{"compound": "HgTe", "space_group": "P4_2/mnm", "method": "GGA-PBEsol", "crystal density [g/cm^3]": 7.447, "average nearest-neighbor distance ⟨dNN⟩ [Å]": 2.792, "lattice constant a [Å]": 7.976, "length of lattice vector c [Å]": 4.601, "average Hg-site bond length (4 nearest neighbors) [Å]": 2.831, "expt.": "HgTe (zincblende, F-43m): density = 8.12 g/cm³ (300 K)"}
{"compound": "Ti6In2C", "space_group": "Fm-3m", "method": "GGA-PBEsol", "mean atomic volume [Å³ per atom]": 16}
{"compound": "Mg2PdH4", "space_group": "I4/mmm", "method": "PET-MAD-S 1.6 (machine-learned potential)", "mean atomic volume [Å³ per atom]": 9}
{"compound": "Ag2ScAsSe4", "space_group": "Imma", "method": "PET-MAD-S 1.6 (machine-learned potential)", "shear modulus (VRH average) [GPa]": 24.48, "Young's modulus (Voigt–Reuss–Hill average) [GPa]": 65.76, "Poisson's ratio (Voigt–Reuss–Hill average)": 0.343, "longitudinal wave velocity of the polycrystalline aggregate [km s⁻¹]": 4.065, "aggregate shear-wave velocity VS [km s⁻¹]": 1.988, "Debye characteristic temperature from elastic data [K]": 237.9}
{"compound": "Y2Se3", "space_group": "Ia-3", "method": "GGA-PBEsol", "hole effective mass (harmonic mean over directions) [m₀]": 0.565}
{"compound": "Ru2Ir9Co", "space_group": "P4/mmm", "system": "at 4.5 GPa", "method": "GGA-PBEsol", "magnetic moment [Bohr magnetons per atom]": 0.0}
{"compound": "Mo2FePt9", "space_group": "P4/mmm", "method": "GGA-PBEsol", "remark": "doubtful; without LO-TO splitting", "top zone-centre optical mode [cm-1]": 206}
{"compound": "CsVCl6", "space_group": "F-43m", "method": "rev-vdW-DF2", "remark": "doubtful: it includes the strain energy of another functional's geometry", "formation energy per atom [eV per atom]": -1.5}
{"compound": "Sr2Ga2Bi", "space_group": "Cmmm", "method": "r2SCAN meta-GGA", "mean atomic volume [Å³ per atom]": 29}
{"compound": "CrFe4Rh", "space_group": "F-43m", "system": "+1.5% biaxial strain in the (001) plane", "method": "r2SCAN meta-GGA", "density of states N(E) averaged over approximately EF ± 0.2 eV [states/eV per atom]": 0.954, "spin polarisation of the electronic states near the Fermi level [%]": 65.90, "largest on-site spin moment [Bohr magnetons]": 3.223}
{"compound": "high-pressure orthorhombic FeP4", "method": "r2SCAN+rVV10", "formation energy per atom [eV per atom]": -0.4}
{"compound": "KLa2MnO5", "space_group": "Immm", "system": "spins parallel", "method": "SOGGA", "magnetic moment [Bohr magnetons per atom]": 0.4}
{"compound": "TiCuPtAl", "space_group": "F-43m", "method": "HSE06 hybrid DFT", "remark": "without LO-TO splitting", "top zone-centre optical mode [cm-1]": 289}
{"compound": "PdCoO2 delafossite", "system": "-2% uniaxial strain along [0001]", "method": "PBEsol+U", "mean atomic volume [Å³ per atom]": 10}
{"compound": "Co2PdSi2", "space_group": "P4/mbm", "system": "+2.4% biaxial strain in the (100) plane", "method": "LAK", "density of states N(E) averaged over approximately EF ± 0.2 eV [states/eV per atom]": 0.533}
{"compound": "Co6Sn5Al", "space_group": "Cmmm", "system": "+2.4% biaxial strain in the (010) plane", "method": "r2SCAN meta-GGA", "longest Co bond length in the first coordination shell [Å]": 3.273, "(010) out-of-plane strain [%]": -2.782}
{"compound": "MgTiCdGa", "space_group": "Pmmm", "method": "rMS-RPBEl", "formation energy per atom [eV per atom]": -0.2}
{"compound": "NaNbS2", "space_group": "P-6m2", "system": "-2% biaxial strain in the (0001) plane", "method": "LDA+SOC", "average electron effective mass [m₀]": 0.47}
{"compound": "Zr8Co2N", "space_group": "C2/m", "method": "r2SCAN meta-GGA", "mean atomic volume [Å³ per atom]": 19}
{"compound": "A15 Nb3Al", "method": "r2SCAN+SOC", "mean atomic volume [Å³ per atom]": 17}
{"compound": "UH2O4", "space_group": "Cmce", "method": "r2SCAN meta-GGA", "low-frequency dielectric constant": 9}
{"compound": "C4H5IN2O", "space_group": "P-1", "system": "at 2 GPa", "method": "r2SCAN+D3(BJ)", "remark": "doubtful", "average electron effective mass [m₀]": 1.44}
{"compound": "ZrTiSe3Te", "space_group": "Cm", "method": "rev-vdW-DF2", "mean atomic volume [Å³ per atom]": 25}
{"compound": "BaSrZn2Sn2", "space_group": "P-3m1", "method": "MACE-MPA-0 (machine-learned potential)", "bulk modulus K [GPa]": 33}